Ca4Ag2O in I4/mmm
functional: r2SCAN
interband ε2 at 0.5 eV: 32
interband ε2 at 0.75 eV: 26
interband ε2 at 1 eV: 29
interband ε2 at 1.25 eV: 28
interband ε2 at 1.5 eV: 14
interband ε2 at 2 eV: 6.7

orthorhombic Pu2ClF6 in Immm
functional: r²SCAN+U
interband ε2 at 3 eV: 0.25
interband ε2 at 5 eV: 0.59

tetragonal Al7Sr2Si in P-4m2
functional: r2SCAN
interband ε2 at 0.5 eV: 29
interband ε2 at 0.75 eV: 26
interband ε2 at 1 eV: 19
interband ε2 at 1.25 eV: 23
interband ε2 at 1.5 eV: 25
interband ε2 at 2 eV: 30

Sr2InGa2 in P4/mbm
functional: r2SCAN
interband ε2 at 0.5 eV: 45
interband ε2 at 0.75 eV: 20
interband ε2 at 1 eV: 25
interband ε2 at 1.25 eV: 25
interband ε2 at 1.5 eV: 22
interband ε2 at 2 eV: 14

tetragonal Al3PdLa in I4mm
functional: r2SCAN
interband ε2 at 3 eV: 12
interband ε2 at 5 eV: 9.2

orthorhombic AuPd5P2 in Immm
functional: r2SCAN
interband ε2 at 0.5 eV: 82
interband ε2 at 0.75 eV: 50
interband ε2 at 1 eV: 37
interband ε2 at 1.25 eV: 32
interband ε2 at 1.5 eV: 25
interband ε2 at 2 eV: 13

cubic Ga3RuBa in Pm-3m
functional: r2SCAN
interband ε2 at 3 eV: 18
interband ε2 at 5 eV: 6.7

YCuAl11 in C2/m
functional: r2SCAN
interband ε2 at 0.5 eV: 220
interband ε2 at 0.75 eV: 133
interband ε2 at 1 eV: 86
interband ε2 at 1.25 eV: 57
interband ε2 at 1.5 eV: 42
interband ε2 at 2 eV: 28

trigonal Be8RhTa3 in P3m1
functional: r2SCAN
interband ε2 at 0.5 eV: 70
interband ε2 at 0.75 eV: 42
interband ε2 at 1 eV: 35
interband ε2 at 1.25 eV: 29
interband ε2 at 1.5 eV: 40
interband ε2 at 2 eV: 23

tetragonal GaCuAu2 in P4/mmm
functional: r2SCAN
interband ε2 at 0.5 eV: 56
interband ε2 at 0.75 eV: 25
interband ε2 at 1 eV: 13
interband ε2 at 1.25 eV: 14
interband ε2 at 1.5 eV: 17
interband ε2 at 2 eV: 13

rhombohedral RuV8Nb3 in R3m
functional: r2SCAN
interband ε2 at 0.5 eV: 56
interband ε2 at 0.75 eV: 62
interband ε2 at 1 eV: 55
interband ε2 at 1.25 eV: 48
interband ε2 at 1.5 eV: 45
interband ε2 at 2 eV: 36

orthorhombic CuHf3C in Cmcm
functional: r2SCAN
interband ε2 at 0.5 eV: 48
interband ε2 at 0.75 eV: 41
interband ε2 at 1 eV: 32
interband ε2 at 1.25 eV: 32
interband ε2 at 1.5 eV: 26
interband ε2 at 2 eV: 16

trigonal Ti4CAs2P in P-3m1
functional: r2SCAN
interband ε2 at 0.5 eV: 33
interband ε2 at 0.75 eV: 29
interband ε2 at 1 eV: 32
interband ε2 at 1.25 eV: 29
interband ε2 at 1.5 eV: 24
interband ε2 at 2 eV: 18

rhombohedral Rh3PdTe6 in R3
functional: r2SCAN
interband ε2 at 0.5 eV: 50
interband ε2 at 0.75 eV: 41
interband ε2 at 1 eV: 29
interband ε2 at 1.25 eV: 24
interband ε2 at 1.5 eV: 20
interband ε2 at 2 eV: 20

orthorhombic NbTa5 in Cmmm
functional: r2SCAN
interband ε2 at 0.5 eV: 13
interband ε2 at 0.75 eV: 6.1
interband ε2 at 1 eV: 6.3
interband ε2 at 1.25 eV: 7.5
interband ε2 at 1.5 eV: 7.5
interband ε2 at 2 eV: 6.5

orthorhombic Ga3Pt2La3 in Cmcm
functional: r2SCAN
interband ε2 at 3 eV: 8.1
interband ε2 at 5 eV: 7.9

cubic RuNiHfSc in F-43m
functional: r2SCAN
interband ε2 at 0.5 eV: 38
interband ε2 at 0.75 eV: 43
interband ε2 at 1 eV: 32
interband ε2 at 1.25 eV: 20
interband ε2 at 1.5 eV: 15
interband ε2 at 2 eV: 13

Ca2LaAlO in P4/mmm
functional: r2SCAN
interband ε2 at 0.5 eV: 25
interband ε2 at 0.75 eV: 21
interband ε2 at 1 eV: 17
interband ε2 at 1.25 eV: 17
interband ε2 at 1.5 eV: 19
interband ε2 at 2 eV: 16

trigonal AgTeF6 in P-31c
functional: r2SCAN
interband ε2 at 3 eV: 0.00
interband ε2 at 5 eV: 0.47

orthorhombic RhSc3O in Cmcm
functional: r2SCAN
interband ε2 at 3 eV: 10
interband ε2 at 5 eV: 7.2

orthorhombic LaCaSi3 in Cmcm
functional: r2SCAN
interband ε2 at 0.5 eV: 56
interband ε2 at 0.75 eV: 40
interband ε2 at 1 eV: 32
interband ε2 at 1.25 eV: 26
interband ε2 at 1.5 eV: 18
interband ε2 at 2 eV: 11

orthorhombic AuIrZr2 in Amm2
functional: r2SCAN
interband ε2 at 0.5 eV: 87
interband ε2 at 0.75 eV: 56
interband ε2 at 1 eV: 45
interband ε2 at 1.25 eV: 30
interband ε2 at 1.5 eV: 24
interband ε2 at 2 eV: 17

FeCoAlSi in Pmmm
functional: r2SCAN
interband ε2 at 3 eV: 13
interband ε2 at 5 eV: 6.6

tetragonal Al4Zn4Mg5 in I4/m
functional: r2SCAN
interband ε2 at 3 eV: 7.6
interband ε2 at 5 eV: 1.8

TiTaCo in Fmmm
functional: r2SCAN
interband ε2 at 3 eV: 18
interband ε2 at 5 eV: 10

monoclinic RuSc3Si3 in C2/m
functional: r2SCAN
interband ε2 at 0.5 eV: 56
interband ε2 at 0.75 eV: 44
interband ε2 at 1 eV: 28
interband ε2 at 1.25 eV: 23
interband ε2 at 1.5 eV: 15
interband ε2 at 2 eV: 14

tetragonal AlAu4Mg3 in P4/mmm
functional: r2SCAN
interband ε2 at 3 eV: 3.5
interband ε2 at 5 eV: 3.0

Sc11Cu4Al9 in Cmmm
functional: r2SCAN
interband ε2 at 3 eV: 11
interband ε2 at 5 eV: 7.8

tetragonal Cu2Pd5La2 in P4/mmm
functional: r2SCAN
interband ε2 at 3 eV: 15
interband ε2 at 5 eV: 8.8

ScGa2 in Cmmm
functional: r2SCAN
interband ε2 at 3 eV: 17
interband ε2 at 5 eV: 10

Ba4SrGa5Sn in P-6m2
functional: r2SCAN
interband ε2 at 3 eV: 15
interband ε2 at 5 eV: 4.5

tetragonal InPt4Y2Si3 in P-4m2
functional: r2SCAN
interband ε2 at 0.5 eV: 62
interband ε2 at 0.75 eV: 29
interband ε2 at 1 eV: 21
interband ε2 at 1.25 eV: 17
interband ε2 at 1.5 eV: 12
interband ε2 at 2 eV: 11